DFT results

Hg₂CaF₆ (P3̄1m) was studied in r2SCAN meta-GGA, where its incompressibility equals 60 GPa. Be₄FeTi (F4̄3m) was studied in r2SCAN meta-GGA, where its atomic volume equals 9 Å³/atom. Within vdW-DF-cx, GeTeSe (P21/m) is found to have a mass density of 5.94 g/cm³, an energy above the lowest-energy combination of other phases of 63 meV atom⁻¹ and a Fermi-level density of states of 0.07 per eV per atom. When GeTeSe (α) is measured, the density is 5.6 g/cm³. Within r2SCAN+rVV10, thallium antimony telluride (R3̄m) is found to have a G of 17 GPa and a modulus of elasticity of 43 GPa. Within r2SCAN meta-GGA, TcTaSrKO₆ (Cmmm) is found to have a heat of formation of -2.7 eV/atom. Within r2SCAN meta-GGA, Mn₂ZnSiS₅ (Cmm2) is found to have a largest site-resolved magnetic moment of 4.13 Bohr magnetons, a μ_0M_s of 0.00 T and a FM stabilisation energy against the most favourable competing order of -114 meV per magnetic atom. nickel orthotitanate (Fd3̄m) was studied in r2SCAN+U, where its magnetic moment per atom equals 0.6 μB per atom. Within r2SCAN meta-GGA, GaFe₅Zn₅GeS₁₆ (P1) is found to have an atomic volume of 21 Å³/atom. Cs₃BI₆(011̄3) (P3) was studied in r2SCAN meta-GGA (remark: perhaps lowered by a distortion), where its surface energy equals 0.1 J/m². Within r2SCAN+rVV10, Ta₂SiO₇ (Cmmm) is found to have a magnetic moment per atom of 0.0 μB per atom. Within r2SCAN+rVV10, WY₂BaTe₆ (P2₁/m) is found to have an atomic volume of 33 Å³/atom. Within r2SCAN meta-GGA, TiSiH (Cmcm) is found to have a mass density of 4.12 g/cm³, an energy of cohesion of 4.25 eV/atom and a Fermi-level density of states of 0.455 per eV per atom. Within r2SCAN+DMFT at 600 K with U = 6.4 eV and a fixed double counting, Pd₃Co₆C (Fmmm) (u: 6.4, double counting: fixed, bands: r2scan, kelvin: 600) is found to have a magnetic-ion contribution to the states at the poorer edge of the DMFT gap (0 if there is no gap or a wide band sets it) of 0.00 %. ZrInAgTe₄ (P4/nmm) was studied in r2SCAN+rVV10, where its heat of formation equals -0.4 eV/atom. MgO (I4/m) was studied in r2SCAN+rVV10, where its heat of formation equals -2.8 eV/atom. As measured, MgO (periclase) has a formation enthalpy of -143.81 kcal/mol (single crystal, 298.15 K, macrocrystal). Within r2SCAN meta-GGA, Fe₃Cu₃Se₈ (R3̄m) is found to have a heat of formation of -0.2 eV/atom. Co3Rh5 (P-6m2) was studied in r2SCAN meta-GGA, where its mass density equals 11.12 g/cm³, its energy above the lowest-energy combination of other phases equals 35 meV atom⁻¹, its energy of cohesion equals 5.16 eV/atom and its Fermi-level density of states equals 0.73 per eV per atom. Ga₃Ti₂Sc₃Li₂H₈ (P4/mmm) was studied in r2SCAN meta-GGA, where its calculated band gap Eg equals 0.0 eV. Within r2SCAN+U, InTiF4 (Cmc21) is found to have a heat of formation of -3.0 eV/atom. Within r2SCAN meta-GGA, ZnOs₃Ta₂Zr₂ (R3̄m) is found to have an atomic volume of 17 Å³/atom. V₃CuO₈ (P1̄) was studied in r2SCAN meta-GGA, where its heat of formation equals -2.2 eV/atom. Ti4O5 (I4/m) was studied in r2SCAN meta-GGA, where its heat of formation equals -2.9 eV/atom. AlV₂As₃ (P3) was studied in r2SCAN+rVV10, where its mass density equals 5.22 g/cm³, its energy above the lowest-energy combination of other phases equals 130 meV atom⁻¹, its energy of cohesion equals 4.32 eV/atom and its Fermi-level density of states equals 0.21 per eV per atom. Within r2SCAN meta-GGA, the (110) surface of Li3BiO4 (P42/mnm) is found to have a valence band maximum below the vacuum level of 6.5 eV. Within r2SCAN meta-GGA, In₄Ba₃O₉ (R32) is found to have an incompressibility of 121 GPa. Sr₂GeO₃ (P1) was studied in r2SCAN meta-GGA, where its magnetic moment per atom equals 0.0 μB per atom. ZnNi₇Co₄ (P4/mmm) was studied in r2SCAN meta-GGA, where its incompressibility equals 204 GPa. Nb₅FeO₁₄ (P1̄) was studied in HSE06 hybrid DFT (remark: the magnetic order is undecided), where its magnetic moment per atom equals 0.0 μB per atom. IrTiF₅ (C2/m) was studied in r2SCAN+U+rVV10, where its mass density equals 5.69 g/cm³ and its energy above the lowest-energy combination of other phases equals 94 meV atom⁻¹. molybdenum pentoxide (P1̄) was studied in HSE06 hybrid DFT, where its atomic volume equals 16 Å³/atom. Li3YMn2Zr2N6 (Cm) was studied in HSE06 hybrid DFT, where its calculated band gap Eg equals 2.2 eV. Within r2SCAN+rVV10, Zr₂ScSiP₂S₁₂Cl (P1̄) is found to have a magnetic moment per atom of 0.0 μB per atom.